First-principles data

compound; case; method; r(Ni–N) within the adsorbate [Å]; r(N–O) within the adsorbate [Å]
NiCp(NO) adsorbed on Ni/Si-terminated NiSi(111) precovered with 7.8 Ni per nm²; 1.16 nm² cell; rev-vdW-DF2; 1.90; 1.22